A Cl atom (bonded to Al; one of 2 alike) of intact adsorbed AlCl3 on fluorinated monoclinic HfO2(-111), with 18.3 F per nm² (coverage 0.76 per nm²) was studied in PBEsol ΔSCF on r²SCAN+rVV10 geometries (remark: not checked against measurements; the surface is metastable, as it has a lower form; a bond of the surface opens), where its chemical shift ΔEb of the chlorine 2p3/2 binding energy relative to chlorine bonded to aluminum in AlCl3 vapour equals -0.77 eV. A Cl atom (bonded to Hf; Cl-Hf 2.40 Å; one of 2 alike) of intact adsorbed HfCl4 on amorphous SiO2 terminated with 2.1 OSiMe3 and 2.1 OH per nm² (adsorbed at an areal density of 0.69/nm²) was studied in HSE06 ΔSCF on r²SCAN+rVV10 geometries (remark: not checked against measurements; one small patch, and a learned potential made the glass; the surface is metastable, as it has a lower form), where its chemical shift ΔEb of the chlorine 2p3/2 binding energy relative to chlorine bonded to hafnium in HfCl4 vapour equals -3.01 eV. Within PBEsol ΔSCF on r²SCAN+rVV10 geometries, a Cl atom (bonded to 2 Al of the surface) of the adsorbed product of the step TiCl4 → TiCl3* + Cl* on clean (10-10) surface of AlN (adsorbed at an areal density of 1.08/nm²) (remark: not checked against measurements; the product may have lower forms) is found to have a chemical shift ΔEb of the chlorine 2p3/2 binding energy relative to chlorine bonded to titanium in TiCl4 vapour of -2.40 eV.